| compound | space group | functional | ΔEf [eV per atom] |
|---|---|---|---|
| Al8C2S7O | Cm | PBEsol | -0.89 |
| GaAl4BAs6 | Cm | GAM | 0.19 |
| SnPb3SSe2Te | Pmm2 | r2SCAN | -0.54 |
| Ba2NH | P-3m1 | PET-MAD-S 1.6 (machine-learned potential) | -0.69 |